Calculated properties

reduced-density amorphous InGaZnO₄ (ρ = 5.24 g cm⁻³), Ga atom (neighbours O at 1.81, 1.81 and 1.88 Å; nearest metal Zn at 2.54 Å; 3.49 Å from the defect) at an O vacancy holding one H (charge 0; as H on metal; the missing O was bonded to 1 In and 2 Zn; nearest metals Zn at 1.9 Å, In at 2.4 Å, Zn at 2.9 Å, Ga at 3.1 Å and Ga at 3.4 Å) by HSE06 on r2SCAN geometries (remark: a learned potential made the glass; the structure isn't a minimum in HSE06; this form is never the stable one in HSE06) => l = 0 component of the spin population in the atom's PAW augmentation sphere 0.051 electrons, p-orbital spin population in the atom's PAW sphere 0.107 electrons, l = 2 spin population in the atom's PAW augmentation sphere 0.020 electrons
(101)-oriented alpha-cristobalite SiO₂ with 4.9 Q3 Si-OH surface sites per nm², band of the O-H stretch of weakly hydrogen-bonded OH bonded to Hf and Si (one mode per cell) at the reacting site after the step O-HfCl3* + H2S → O-HfCl2(SH)* + HCl (earlier: HfCl4 binds at O-H and loses Cl as HCl), simulation cell of 1.6 nm² by rev-vdW-DF2 (remark: such values missed their lab check in r2SCAN+rVV10; the product may have lower forms) => band position (harmonic approximation) 3453 1/cm